DFT results

Formula, Symmetry, Method, Remark, Cell volume per atom [Å^3/atom]
La2CoAuC, P4/mmm, DFT (r2SCAN), -, 20.9
AgGaTeSe, I2_12_12_1, N12, -, 27.3
Sr2In3, Fdd2, DFT (r2SCAN), -, 32.0
Y2PdAs2, P63mc, r2SCAN+D3(BJ), -, 21.6
Al2InSb3, Cmc21, DFT (r2SCAN), -, 31.3
AgAuTe, C2/m, PET-OMat-S (machine-learned potential), doubtful: it relaxed to a cell whose proportions differ from the given one's by over 8%, 25.9
Sc2Mn2Ga2C, C2/m, DFT-PBEsol, -, 14.1
Co5CuGa4, P4/mmm, MACE-MPA-0 (machine-learned potential), -, 11.9